Simulation summary

At the HSE06+rVV10 on r2SCAN+rVV10 geometries level, one Cs atom on free-standing monolayer 1H-MoS2 with a 21.8° tilt boundary of pentagons and heptagons, with Mo-Mo bonds (where it lands, in a periodic sheet of 120 atoms) (remark: the cell has a second, opposite boundary) shows a HOMO energy relative to the vacuum level on the atom's side of -5.15 eV and a lowest unoccupied eigenvalue aligned to the electrostatic vacuum potential on the atom's side of -4.47 eV.

According to LAK on r2SCAN geometries, an O atom (neighbours Ga at 1.86 Å (which has 4 O), Zn at 2.09 Å (3 O), In at 2.12 Å (6 O), Zn at 2.13 Å (4 O); 3.5 Å from the defect) at an O vacancy (charge 0; the missing O was bonded to 3 In and 1 Zn; nearest metals In at 1.8 Å, Zn at 1.8 Å, In at 2.2 Å, In at 2.9 Å and Zn at 3.7 Å) in amorphous phase of In-Ga-Zn-O with 1:1:2 cation stoichiometry (remark: such values missed their lab check; a learned potential made the glass; the sign means little, as η is near 1) has an oxygen-17 quadrupolar coupling C_Q of -1.88 MHz and an electric field gradient asymmetry parameter of 0.92.

At the transition-state theory on HSE06-D3(BJ)//r2SCAN+rVV10 level, tricarbonyl(trimethylenemethane)ruthenium adsorbed on a full inhibitor layer of acetylacetone (enol) (bound by Hacac + OH* → C5H7O2* + H2O; 2.0 per nm²) on amorphous TiO2 film surface with an areal OH density of 4.1/nm² (1.46 nm² cell) (remark: not checked against measurements; one patch of a glass that a learned potential made; with estimated vibrations) shows an Arrhenius parameter E_a of molecular desorption at 250 °C of 0.82 eV, a log10 of the molecular desorption rate constant in s⁻¹ at 150 °C of 7.8, a log10 of the molecular desorption rate constant in s⁻¹ at 250 °C of 9.7 and a log10 of the molecular desorption rate constant in s⁻¹ at 350 °C of 10.9.

According to r²SCAN, Tl at the Σ5 (310)[001] symmetric tilt grain boundary in fcc Au (one solute atom per 0.54 nm²) (remark: only its sign was checked against measurements) has a change in Griffith work of interfacial separation per solute atom (Rice-Wang, negative if embrittling), solute at the energetically preferred site on either fracture surface of -0.67 eV and an areal change in separation energy caused by the solute, for the most favorable site on either fracture surface of -0.20 J m⁻².

At the PBEsol ΔSCF on r2SCAN+rVV10 geometries level, an O atom (in Cl2HMoO2; bonded to H and Mo; donating an H bond to O) of the adsorbed product of the step O-MoOCl3* + H2O → O-MoOCl2(OH)* + HCl (earlier: MoOCl4 binds at O-H and loses Cl as HCl) on α-cristobalite SiO2(101) slab with single (Q3) silanols at a coverage of 4.9 nm⁻² (coverage 0.61 per nm²) (remark: its lab check passed, but had no case like this; the product may have lower forms) shows an O 1s core ionization energy (relative to the vacuum level of the surface with no adsorbate, calibrated using one experimental peak) of 537.48 eV and an O 1s binding energy shift relative to the substrate peak of -0.47 eV.

At the LDA level, O-doped wurtzite Ga0.75Sc0.25N with O on 12.5% of anion sites and charge-compensating vacancies on 4.17% of cation sites (stress-free, one quasi-random Ga34Sc12N42O6 cell) (remark: not checked against measurements) shows a squared thickness-mode coupling factor k_t² of 8.4 %.

At the r²SCAN level, an interstitial O2 molecule in amorphous In-Ga oxide (In:Ga = 1:1) (charge -1, as a superoxide ion, with O bonded to Ga at 2.31 Å, In at 2.43 Å, and O bonded to Ga at 2.13 Å, In at 2.27 Å) (remark: a learned potential made the glass) shows an O–O bond length of 1.321 Å, an ω_max of the defect (harmonic, host fixed) of 1163 cm⁻¹ and a mean atoms-in-molecules (AIM) charge of that oxygen of -0.42 e.

According to scalar-relativistic r2SCAN, the Cr + Zr system (two neutral atoms in free space) (lowest electronic state found, the interaction energy over the bare nuclei's repulsion) (remark: not checked against measurements; r2SCAN's free Zr atom has a configuration that isn't the lowest in CCSD(T)) has a screening function at an interatomic distance of 0.9 Å of 0.0112, a screening function at an interatomic distance of 1 Å of 0.00729, a screening function at an interatomic distance of 1.1 Å of 0.00474, a screening function at an interatomic distance of 1.2 Å of 0.00303, a screening function at an interatomic distance of 1.3 Å of 0.00185 and a screening function at an interatomic distance of 1.4 Å of 0.00107.

According to r2SCAN+rVV10, BuNH2 adsorbed on bare β-Mo2N(001) (coverage 0.69 per nm², intact) (remark: the surface is metastable, as it has a lower form) has a surface distortion energy of 0.13 eV, a deformation energy of the adsorbate of 0.07 eV, an interaction energy of the strained adsorbate and surface in the distortion/interaction analysis of -2.00 eV and a non-local dispersion part of the adsorption energy of -0.52 eV.

At the GGA-PBEsol level, the point defect Cu_{i} in zinc-blende InAs (charge +1) (remark: the host's gap nearly or wholly closes in this functional) shows a Cu–As stretching force constant for the 3 nearest As neighbors of 2.2 eV/Å² and a Cu–In stretching force constant for the 3 nearest In neighbors of 1.7 eV/Å².

According to r2SCAN+rVV10//rev-vdW-DF2, Ru(PF3)4 adsorbed on Ru(0001) precovered with 7.5 O per nm² (1.59 nm² cell) (remark: the same calculation in rev-vdW-DF2 missed its lab check on clean surfaces; an adsorbed state may be short-lived) has a ΔE_form (ref. Ru(s), HF(g), PH3(g), H2(g)) of -9.92 eV and an adsorption energy relative to that on the clean surface (positive = destabilized) of 1.17 eV.

According to ωB97M-V/SMD//B3LYP-D4, the aqueous reaction HF + H4O7Si4 (SMILES O[Si]12O[SiH]3O[SiH](O[SiH](O3)O1)O2) → H5FO7Si4 (SMILES O[SiH]1O[SiH]2O[SiH](O1)O[Si](O)(F)O2) (undissociated molecules at 1 mol/L in pure water, no explicit solvent) (remark: checked against only a few measurements; the continuum hydrates HF too weakly) has a Gibbs free energy of reaction at 25 °C of -76.9 kJ/mol and an electronic reaction energy of -108.0 kJ/mol.